First-principles data

Compound & Space group & System & Theory & Remark & Result \\
\hline
amorphous Ga2O3 & - & Ga atom (bonded to 6 O; to 5 O without the defect; 3.98 Å from the defect) at an O vacancy (charge +2; the missing O was bonded to 3 Ga; nearest metals Ga at 2.1 Å, Ga at 2.4 Å, Ga at 3.0 Å, Ga at 3.2 Å and Ga at 3.5 Å) & r2SCAN meta-GGA & not checked against measurements; a learned potential made the glass; the structure isn't a minimum in HSE06; includes a lasting rearrangement of the glass; without the cell's charged background, about 0.2 eV higher per unit of positive charge; with the core hole its sign may differ & initial-state contribution to the Ga 1s binding energy shift from the average over Ga atoms in the defect-free film 0.17 eV; change in the atom's initial-state Ga 1s binding energy on introducing the defect 0.28 eV \\
LiCa2Ge3 & Pnnm & r2SCAN structure, axes c < a < b & LAK & - & average carrier speed at the Fermi level 6.30 ×10⁵ m/s \\
oxygen-deficient ferroelectric o-phase Hf0.25Zr0.75O2 (Pca2_1), uncompensated, O-site vacancy fraction 6.25% & - & fully relaxed, single Zr24Hf8O60 SQS & r2SCAN meta-GGA & not checked against measurements & cell length a 5.267 Å; cell length b 5.064 Å; c lattice parameter 5.061 Å \\
In-Ga-Zn oxide (amorphous, 4:2:3 metal atomic ratio) & - & Zn atom (bonded to 4 O; 3.23 Å from the defect) at an O vacancy holding one H (charge +1; as H on metal; the missing O was bonded to 2 In and 2 Ga; nearest metals Ga at 1.8 Å, Ga at 2.1 Å, In at 2.5 Å, In at 2.5 Å and Zn at 3.2 Å) & HSE06 on r2SCAN geometries & such values missed their lab check; a learned potential made the glass; the sign means little, as η is near 1 & ⁶⁷Zn quadrupole coupling C_Q (eQV_zz/h) -33.1 MHz \\
free pair of neutral iron and indium atoms & - & lowest state found, E(AB) − E(A) − E(B) & scalar-relativistic ωB97M-V & not checked against measurements & interaction energy ΔE_int at 2.2 Å -0.177 eV; interaction energy ΔE_int at 2.4 Å -0.752 eV \\
electron-induced heterolytic dissociation Ru(CO)(NH3) → Ru(CO)⁻ + NH3⁺ in the gas phase & - & - & ωB97M-V//ωB97X-D3(BJ) & not checked against measurements & thermochemical threshold E_th(0 K) 10.37 eV \\
InGaZnO4 & P2/m, #10 & complex formed by Al on the Zn site and an O self-interstitial, Ga and Zn ordered in rows, charge -1, C1 symmetry, local vibrational mode: the 5th highest of 5 found about its light atoms, mostly of atoms other than the defect's O and Al & r2SCAN meta-GGA & further local modes may be missing; may lie within the host's longitudinal optical band & KE(defect O)/KE(mode) 0.04 \\
the reaction Al(iPr-amd)I* → Al(iPr-amd)* + I* on Al/Ni-terminated NiAl(110) & - & iPr-amd: N,N'-diisopropylacetamidinate & optB88-vdW//rev-vdW-DF2 & the same calculation in rev-vdW-DF2 missed its lab check; a bond is so stretched that an adsorbate may be little more than its pieces & E_TS − E_IS, with the adsorbed reactant as initial state 0.13 eV \\
self-trapped holes (a peroxide at charge +2) in amorphous In-Ga-Zn oxide (In:Ga:Zn = 5:1:3) & - & on atoms within a few Å of an O site at the top of the valence band, originally bonded to Zn at 1.98 Å, Ga at 1.99 Å, Zn at 2.16 Å, In at 2.16 Å, Fermi level at the conduction band minimum, against the perfect film & HSE06 (relaxed in HSE06) & a learned potential made the glass; not checked against measurements, and a related check on crystals missed; one site in one model & formation energy in charge state +2 2.50 eV; formation energy in charge state +1 1.62 eV \\
amorphous Ta2O5 with 4.7 OH per nm² & - & reaction OH* + BuSH → SBu* + H2O (BuSH = butanethiol), 1.27 nm² cell, gas at 10 Pa & transition-state theory on ωB97M-V//r2SCAN+rVV10 & r2SCAN+rVV10 missed its lab check on sticking probabilities; a lower path may exist; one patch of a glass that a learned potential made; the slab has a lower form & E_a(from adsorbed state, 250 °C) in the Arrhenius rate law 1.24 eV; common logarithm of the forward reaction rate coefficient (per second, from the adsorbed state) at 250 °C 0.4; common logarithm of the rate coefficient for the reverse process (per second) at 250 °C 5.6; log10 of the reaction probability per impingement at T = 250 °C -6.3 \\
Si2N2O & Cmc21 & Sb on Si's site, in its lowest form at each charge & DD-r2SCAN & not checked against measurements & Ω_rel for q = +1 with E_F at the valence-band maximum 6.6 Å^3; relaxation volume at charge +1, Fermi level at the bottom of the conduction band 16.7 Å^3; change in formation energy per unit tensile biaxial strain in the (001) plane for charge state +1 with the Fermi level at the valence band maximum -101 meV/%; strain derivative of the defect formation energy under uniaxial tension along [100], charge state +1, Fermi level at the VBM -33 meV/% \\
(111)-oriented bixbyite In2O3 with 1.7 oxygen atoms per nm² of its clean surface exchanged for chlorine at 2 Cl per O & - & surface unit cell of 1.78 nm² & r2SCAN+rVV10 & from a provisional projection & ICOHP_avg,before of retained In–O back bonds for surface In that ends up bonded to 1 added Cl -3.48 eV; avg. ICOHP (In–O back bonds, intact), after modification, surface In bound to 1 added Cl -3.52 eV \\
AlN(10-10), with one NH2 on each top Al and one H on each top N & - & reaction N-AlMe(OiPr)* + H → N-Al(OiPr)(CH2)* + H2 (hydrogen abstraction by a radical; following N-H* + AlMe2(OiPr) → N-AlMe(OiPr)* + CH4; the grafted Al is bonded to one N and one NH2 of the surface), 0.93 nm² cell & RPBE//r2SCAN+rVV10 & not checked against measurements & reactant adsorption energy (negative if bound) -0.03 eV; ΔE_rxn from the separated reactants to the separated products -0.31 eV; ΔE_rxn from the separated reactants to the adsorbed products, prior to desorption -0.29 eV; energy of desorption of the gaseous product -0.02 eV \\
AlAs & F-43m, #216 & under uniaxial tension along [100], all other stress components relaxed & r2SCAN meta-GGA & - & Al-As bond length (most elongated bond of this type) under a tensile strain of 27.5% 2.632 Å; Al-As bond length (most elongated bond of this type) under a tensile strain of 30% 2.654 Å; Al-As bond length (most elongated bond of this type) under a tensile strain of 32.5% 2.675 Å; Al-As bond length (most elongated bond of this type) under a tensile strain of 35% 2.691 Å; Al-As bond length (most elongated bond of this type) under a tensile strain of 37.5% 2.705 Å \\
hydrogenated amorphous silicon carbonitride (SiCN:H) with 39% H (modelled as Si36N22C28H54) & - & reaction Si-H + HBr → Si-Br + H2 of one molecule with one Si-H bond, at one 1.5 Å bond picked as typical, with the attacked Si bonded to 1 H, 1 N and 2 C, and the leaving H to 1 Si, in the product & r2SCAN+rVV10 & the glass is a bond-switching model & Bader charge on the attacked Si atom 2.74 e; QTAIM charge of the molecule's Br atom -0.70 e \\
the reactant complex of the gas-phase reaction Mo(MeCp)(CO)(NO) + Si(OH)2(OSiH3)2 → MoH(OSi(OH)(OSiH3)2)(MeCp)(CO)(NO) & - & singlet; second reactant: a molecular model of a geminal silanol; surface modeled: silica & ωB97X-D3(BJ) & - & entropy minus the summed entropies of the isolated reactants, all at 1 bar and 298 K -226.3 J/(mol K); bond length d_Mo–Si of the additional bond between the two reacting species 2.54 Å; Mo-Si Mayer bond order (extra bond between the reactants) 0.76; bond length d_Mo–H of the additional bond between the two reacting species 1.70 Å; Mo-H Mayer bond order (extra bond between the reactants) 0.55; bond length d_C–Si of the additional bond between the two reacting species 2.69 Å \\
Ru(acac)3 adsorbed on hydroxylated monoclinic HfO2(-111), with 2.3 terminal OH and 2.3 bridging OH per nm² & - & not dissociated, surface concentration 0.57E14 cm-2 & HSE06-D3//r2SCAN+rVV10 & not checked against measurements; partly dissociated, with a bond stretched by over 18% & E_ads (negative for stable adsorption) -2.50 eV \\
antipolar orthorhombic (Pbca) Hf0.5Zr0.5O2 doped with 12.5 cat.% In, charge-compensated by oxygen vacancies on 3.12% of the O sites & - & fully relaxed, single Hf14Zr14In4O62 SQS & HSE06 on r2SCAN+rVV10 geometries & not checked against measurements & E − E_Pca2_1 -5.7 meV per formula unit \\
RuH(CO)2⁻ + H dissociation channel of electron attachment to an isolated RuH2(CO)2 molecule & - & - & B2GP-PLYP-D3(BJ)//ωB97X-D3(BJ) & not checked against measurements & thermochemical threshold E_th(0 K) 0.73 eV \\
alpha-Al2O3 & R-3c & P on O's site & r2SCAN meta-GGA & - & shortest P–O bond length, q = +3 1.67 Å; phosphorus displacement from the lattice site in the +3 charge state 1.32 Å; shortest P–O bond length, q = +1 1.85 Å; phosphorus displacement from the lattice site in the +1 charge state 0.38 Å; shortest P–Al bond length, q = 0 2.09 Å; phosphorus displacement from the lattice site in the 0 charge state 0.18 Å \\
methyl-terminated OSG (SiCOH) with Me/Si = 1.0 (Si22C22O33H66 cell) & - & reaction Si-CH3 + H2O → Si-OH + CH4 of one molecule with one Si-CH3 bond, in the cleavage product of one 1.84 Å bond selected for a low-lying TS, attacked Si originally coordinated to 3 O and 1 C, departing C to 3 H and 1 Si at 111°, 111° and 112° relative to that bond & r2SCAN+rVV10 & the glass is a bond-switching model & distance of the molecule's oxygen atom from the attacked silicon atom 1.62 Å \\
a-In-Zn-O (cation ratio In:Zn = 2:1) & - & O atom (bonded to 4 In; 3.21 Å from the defect) at an O vacancy holding one H (charge -1; as H on metal; the missing O was bonded to 3 In and 1 Zn; nearest metals Zn at 1.8 Å, In at 1.8 Å, In at 2.2 Å, Zn at 2.9 Å and In at 3.2 Å) & r2SCAN meta-GGA & not checked against measurements; a learned potential made the glass; it may ionize in a larger cell; metals trap two of the electrons, and in HSE06 such forms are almost never as stable as charge +1; without the cell's charged background, about 0.2 eV higher per unit of positive charge; with the core hole its sign may differ & initial-state contribution to the O 1s binding energy shift from the average over O atoms in the defect-free film -0.07 eV; change in the atom's initial-state O 1s binding energy on introducing the defect 0.12 eV \\
α-quartz GeO2 & P3121, #152 & Zr on the Ge site & r2SCAN meta-GGA & - & shortest Zr–O bond length, q = +2 1.89 Å; zirconium displacement from the lattice site in the +2 charge state 1.41 Å; shortest Zr–O bond length, q = +1 1.91 Å; zirconium displacement from the lattice site in the +1 charge state 0.79 Å; shortest Zr–O bond length, q = 0 1.96 Å; zirconium displacement from the lattice site in the 0 charge state 0.12 Å \\
GaN & P63mc, #186 & inversion boundary (IDB* model) with (10-10) boundary plane, ε_⊥ = +3% (tension positive), energies as enthalpies at the resulting constant normal stress, period 32 Å & r2SCAN meta-GGA & not checked against measurements; a shift away from the gap comes only from the repetition & calculated bandgap narrowing -0.014 eV; valence band edge shift with respect to the perfect crystal -0.006 eV; ΔE_c relative to the perfect crystal (positive = higher in energy) 0.008 eV \\
otherwise hydrogen-terminated Si(110) surface & - & band of the Si-H stretch of SiH2 bonded to two Si (2 modes per cell) at the reacting site after the step Si2H6(g) → Si2H5* + H* (at two bonded surface atoms (bare Si and bare Si)), 1.3 nm² supercell & r2SCAN+rVV10 & not checked against measurements; this method's intensities are noisy on Si and Ge, and weak ones by twofold or more; the product may have lower forms & infrared intensity per cell for polarization perpendicular to the surface 8.1 km/mol \\
SiO2 on the polar faces of 4H-SiC (model 4) & - & C atom (bonded to 3 Si at 1.78 to 1.79 Å; 2.1 Å from the defect's centre; 3.1 Å into the 4H-SiC from the interface at the C face (000-1) of 4H-SiC) at a Si vacancy (charge -3; spin moment 1 μB; 3.9 Å into the 4H-SiC from the interface at the C face (000-1) of 4H-SiC) in a stack & HSE06 ΔSCF & atoms' shifts narrowly missed their lab check; one small model of the interface; the mean of any spin-split line & shift in the carbon 1s core-electron binding energy from its mean inside the pristine 4H-SiC -2.94 eV \\
clean RuAl(110) slab & - & O atom (in OH; bonded to H, and to Al and 2 Ru of the surface; one of 2 alike) of reacted H2O2 (split into 2 × OH (on Al and Ru)), adsorbed at a surface density of 1.00 × 10¹⁴ per cm² & PBEsol ΔSCF on r2SCAN+rVV10 geometries & its lab check passed, but had no case like this; other products may be lower & O 1s XPS peak position on a Fermi-referenced binding-energy scale calibrated with one measured line 532.38 eV \\
gaseous SnMe2Et & - & name: ethyldimethyltin & PBE0-D3(BJ)//ωB97X-D3(BJ) & not checked against measurements & vertical ionization potential 7.07 eV; adiabatic ionization energy 6.22 eV; vertical first electron affinity 0.85 eV; adiabatic electron affinity (EA_a) 1.49 eV; E(neutral) − E(anion) at the anion's equilibrium geometry 1.88 eV \\
4H-SiC & P63mc, #186 & Ir on the Si site, Si_h site, net magnetic moment 2 μB when the charge is -1 and 3 μB when it is -2 & DD-r2SCAN & such values missed their lab check & PL FWHM (0 K, hole capture, initial charge -2) 0.37 eV \\
amorphous In-Ga-Zn oxide (In:Ga:Zn = 10:1:1) & - & In atom (bonded to 5 O; 2.14 Å from the defect) at an O vacancy (charge +2; the missing O was bonded to 4 In; nearest metals In at 2.1 Å, In at 2.4 Å, In at 2.6 Å, In at 2.6 Å and Zn at 3.4 Å) & r2SCAN meta-GGA & such values missed their lab check, which had only other elements; a learned potential made the glass & ¹¹⁵In quadrupolar coupling constant C_Q 192 MHz; electric-field-gradient (EFG) asymmetry η 0.10 \\
La-doped layered hexagonal Al0.83Sc0.17N (12.5% of cation sites, layers held flat) & - & fully relaxed, single Al34Sc8La6N48 SQS & r2SCAN+rVV10 & not checked against measurements & cell length a 3.511 Å; c lattice parameter 4.360 Å \\
AlHI adsorbed on the Al-terminated θ-CuAl2(001) surface & - & - & r2SCAN+rVV10//rev-vdW-DF2 & the same calculation in rev-vdW-DF2 missed its lab check & formation energy relative to Al(s) and HI(g) -1.77 eV \\